fluorinated m-HfO$_2$(-111) at a coverage of 18.3 F atoms nm⁻², surface Hf atom (bonded to 3 O and 4 F, and to O of the adsorbate; 2.1 Å below the adsorbate-free surface's top heavy atom) beside intact adsorbed iPrOH, coverage = 0.76/nm2 by HSE06 ΔSCF on r²SCAN+rVV10 geometries (remark: its lab check passed, but had no case like this; the surface is metastable, as it has a lower form; a bond of the surface opens; less sure for a transition metal in a compound) => core-level Hf 4f7/2 binding-energy shift (relative to the substrate's own line) 1.02 eV
amorphous SiO$_2$ with 4.1 OH groups/nm², Hf atom (in Cl3Hf; bonded to 3 Cl, and to 2 O of the surface) of the adsorbed product of the step O-H* + HfCl4 → O-HfCl3* + HCl, coverage = 0.69/nm2 by PBEsol ΔSCF on r²SCAN+rVV10 geometries (remark: not checked against measurements; one small patch, and a learned potential made the glass; the surface is metastable, as it has a lower form; the product may have lower forms; less sure for a transition metal in a compound) => core-level Hf 4f7/2 binding-energy shift (relative to Hf bonded to 4 Cl in gaseous HfCl4) -1.10 eV